We ran r2SCAN on HSE06 geometries on Zn on Si's site in diamond cubic Si (Fd-3m) (charge 0, spin 1, about C3v symmetry, nucleus: Si with 4 Si at 2.34 to 2.36 Å, 3.81 Å from the atom with the most spin, mean of 3 alike) (remark: the ground state is unsure; sensitive to the k-mesh) and found that its spin density integrated over the atom's Voronoi cell is 0.018 electrons.
We ran HSE06 hybrid DFT on the (O_C + O_C) complex in 4H-silicon carbide (4H polytype, charge -1, spin 1/2, on the hexagonal site of C and the hexagonal site of C, about C1 symmetry, nucleus: Si with 3 C at 1.94 to 1.98 Å and 1 Si at 2.35 Å, 2.9 Å from the atom with the most spin) and found that its spin density integrated over the atom's Voronoi cell is 0.127 electrons, its s-orbital spin population in the atom's PAW sphere is 0.001 electrons, its p contribution to the site's PAW-sphere spin magnetisation is 0.013 electrons and its d-projected spin magnetization within the atom's PAW sphere is 0.020 electrons.